beta-Si3N4 (P63/m), B on Si's site next to interstitial H, net spin 1 μB at charge -1 and 0 μB at charge -2, in a metastable form at charge -2; DD-r2SCAN (remark: one charge is never the lowest (negative U); it has rearranged away from the named sites; the pair isn't bound at some charges); total mass-weighted distortion ΔQ (-1/-2): 2.92 amu^½ Å; largest single-atom relaxation between charge states -1 and -2: 0.84 Å
wurtzite ZnO (P63mc), interstitial N, net spin 1 μB at charge +2 and 2 μB at charge +1, in a metastable form at charge +2; DD-r2SCAN (remark: one charge is never the lowest (negative U)); total mass-weighted distortion ΔQ (+2/+1): 4.07 amu^½ Å; largest single-atom relaxation between charge states +2 and +1: 0.30 Å
cassiterite (SnO$_2$), W dopant on a Sn site, total magnetization (μB): 0 for q = +2, 1 for q = +1; HSE06 hybrid DFT; total mass-weighted distortion ΔQ (+2/+1): 1.91 amu^½ Å; largest single-atom relaxation between charge states +2 and +1: 0.10 Å
C substituting for Si close to the interface of SiO$_2$ with the polar 4H-SiC surfaces, 0.8 Å into the 4H-SiC from interface 1, the Si face, (0001), of 4H-SiC against SiO2, at a site bonded to 3 C + 1 O; HSE06 hybrid DFT (remark: one site in one model; includes a wider rearrangement of the stack; this method missed its lab check; includes rebonding); mass-weighted distortion ΔQ (+2/0): 15.2 amu^½ Å
HfO2 (Pca21), vacancy of O, on the O site with 4 Hf neighbours at a mean 2.18 Å, net spin 0 μB at charge +2 and 1 μB at charge +1, in a metastable form at charge +1; HISS; total mass-weighted distortion ΔQ (+2/+1): 5.25 amu^½ Å; largest single-atom relaxation between charge states +2 and +1: 0.29 Å
wurtzite GaN (P63mc), Ge on Ga's site next to interstitial H, net spin 0 μB at charge +2 and 1 μB at charge +1, in a metastable form at charge +2; r2SCAN meta-GGA (remark: one charge is never the lowest (negative U); the pair isn't bound at some charges); total mass-weighted distortion ΔQ (+2/+1): 5.35 amu^½ Å; largest single-atom relaxation between charge states +2 and +1: 0.53 Å
diamond cubic Si, substitutional Mo impurity, total magnetization (μB): 2 for q = 0, 1 for q = -1; DD-r2SCAN; total mass-weighted distortion ΔQ (0/-1): 0.64 amu^½ Å; largest single-atom relaxation between charge states 0 and -1: 0.04 Å
4H-SiC (P63mc), interstitial Rh, net spin 1 μB at charge +2 and 2 μB at charge +1; HISS (remark: the spin is unsure); total mass-weighted distortion ΔQ (+2/+1): 1.19 amu^½ Å; largest single-atom relaxation between charge states +2 and +1: 0.08 Å
α-Al$_2$O$_3$, Ru dopant on an Al site, total magnetization (μB): 1 for q = 0, 0 for q = -1; DD-r2SCAN; total mass-weighted distortion ΔQ (0/-1): 1.02 amu^½ Å; largest single-atom relaxation between charge states 0 and -1: 0.07 Å
bixbyite In$_2$O$_3$, vanadium dopant on an In site, indium site having 6 oxygen neighbours, mean distance 2.19 Å, excess of spin-up over spin-down worth 0 μB at charge +2 and 1 μB at charge +1; HISS; total mass-weighted distortion ΔQ (+2/+1): 2.75 amu^½ Å; largest single-atom relaxation between charge states +2 and +1: 0.15 Å
near-interfacial V_O in an amorphous HfO$_2$/InGaZn$_4$O$_7$ bilayer, both layers amorphous, interface 2, depth 4.0 Å into a-InGaZn$_4$O$_7$, CN(Ga) = 1, CN(Zn) = 2; HSE06 hybrid DFT (remark: one site in one model; one charge is only metastable; the glass itself may hold the carrier; includes a wider rearrangement of the stack; not converged with the cell's size; a lower structure may be missing; this method missed its lab check; includes rebonding); mass-weighted distortion ΔQ (+2/0): 32.9 amu^½ Å
alpha-quartz SiO$_2$ (P3$_2$21), Hg dopant on a Si site, overall spin moment 1 μB when the defect charge is -1, 0 μB when it is -2, metastable arrangement when it is -2; HISS; total mass-weighted distortion ΔQ (-1/-2): 3.00 amu^½ Å; largest single-atom relaxation between charge states -1 and -2: 0.26 Å
hydrogen interstitial near the heterointerface of an amorphous Al$_2$O$_3$ film on amorphous In$_3$GaZn$_2$O$_8$, host a-In$_3$GaZn$_2$O$_8$, depth from interface 1: 2.1 Å, bonded neighbors: 1 O at q = +1, 1 In and 1 Zn at q = -1; HSE06 hybrid DFT (remark: one site in one model; one charge is only metastable; includes a wider rearrangement of the stack; this method missed its lab check; includes rebonding); mass-weighted distortion ΔQ (+1/-1): 27.2 amu^½ Å
HfZrO$_4$ (Pc), Pt dopant on a Hf site, overall spin moment 1 μB when the defect charge is -1, 0 μB when it is -2, metastable arrangement when it is -2; r2SCAN meta-GGA; total mass-weighted distortion ΔQ (-1/-2): 3.92 amu^½ Å; largest single-atom relaxation between charge states -1 and -2: 0.60 Å
oxygen vacancy near the interface between Al$_2$O$_3$ and As-terminated In$_{0.5}$Ga$_{0.5}$As(001), 5.2 Å into the amorphous Al2O3 from interface 1, the upper As-terminated (001) face of In0.5Ga0.5As against Al2O3, at a site bonded to 3 Al; HSE06 hybrid DFT (remark: one site in one model; the glass itself may hold the carrier; this method missed its lab check; includes rebonding); mass-weighted distortion ΔQ (+1/0): 10.5 amu^½ Å
near-interfacial V_O in an amorphous Al$_2$O$_3$/InGaZn$_4$O$_7$ bilayer, both layers amorphous, mixed Al/Ga/Zn coordination (1/1/2), 0.2 Å inside a-Al$_2$O$_3$ from interface 1; HSE06 hybrid DFT (remark: one site in one model; one charge is only metastable; a nearby site is lower; a lower state of another sort isn't counted; not converged with the cell's size; a lower structure may be missing; this method missed its lab check; includes rebonding); mass-weighted distortion ΔQ (+2/0): 19.1 amu^½ Å